First-principles data

OH-terminated SiO$_2$(101) (α-cristobalite, single silanols, 4.9 OH nm⁻²), etch step (*CH2)SiF2(CH3) + HF(g) + NH3(g) → *CH3 + NH3(g) + SiF3(CH3)(g) (HF breaking the last Si-C back bond, with NH3 as the proton's relay), supercell cross-section 1.63 nm² / HSE06-D3(BJ)//r²SCAN+rVV10 with a CCSD(T) cluster correction (remark: r2SCAN+rVV10 missed its lab check on barriers; a higher saddle may lie on the way; the saddle covers only a later part of the step) / energy of the transition state with respect to the infinitely separated reactants: 0.29 eV